Calculated properties

Within DD-r²SCAN, Ni on Ti's site in anatase TiO2 [I41/amd] (in its lowest form at each charge) (remark: not checked against measurements) is found to have a relaxation volume (charge -1, Fermi level at the valence band top) of -2.2 Å³ and a relaxation volume (charge -1, Fermi level at the conduction band bottom) of -1.9 Å³.
Within r2SCAN, nitrogen interstitial migration in RhSi [Pnma, #62] (at the highest saddle for diffusion in three dimensions, N next to 2 Si and 2 Rh) (remark: rough, from a coarse k-mesh) is found to have a relaxation volume of 8.8 Å³.